First-principles data

titanium nitride (TiN) (space group Fm-3m) (strained along the (111) plane normal, no lateral cell relaxation) was studied in r2SCAN (remark: past the first instability in r2SCAN), where its dilatation at 33% applied strain in tension equals 33.0 %, its dilatation at 36% applied strain in tension equals 36.0 %, its dilatation at 39% applied strain in tension equals 39.0 %, its dilatation at 42% applied strain in tension equals 42.0 %, its dilatation at 45% applied strain in tension equals 45.0 % and its dilatation at 48% applied strain in tension equals 48.0 %.
Within r2SCAN, zinc oxide (ZnO) (space group P6$_3$mc) (wurtzite, (11-22)[11-2-3] shear, all other stress components relaxed) is found to have a change in volume when sheared to 17.5% strain of -2.1 %, a change in volume when sheared to 18.4% strain of -2.4 %, a change in volume when sheared to 19.2% strain of -2.9 % and a change in volume when sheared to 21% strain of -4.5 %.
Within r2SCAN, InP (space group F-43m) (in biaxial tension in (110), equal strains in the plane, free along its normal) is found to have a relative volume change at 12% biaxial strain of 19.5 %, a relative volume change at 14% biaxial strain of 23.4 %, a relative volume change at 16% biaxial strain of 27.5 %, a relative volume change at 18% biaxial strain of 31.7 % and a relative volume change at 20% biaxial strain of 36.2 %.
Ordered In-for-Si substitution (1 per 16 Si sites) in silicon (Si) (space group Fd-3m) (charge-neutral Si$_{15}$In cell with F-43m symmetry, under [111] uniaxial tensile stress, remaining stresses zero) was studied in r2SCAN, where its dilatation at 1% applied strain in tension equals 0.4 %, its dilatation at 2.5% applied strain in tension equals 1.2 %, its dilatation at 5% applied strain in tension equals 2.6 %, its dilatation at 7.5% applied strain in tension equals 4.2 %, its dilatation at 10% applied strain in tension equals 6.0 % and its dilatation at 12.5% applied strain in tension equals 8.0 %.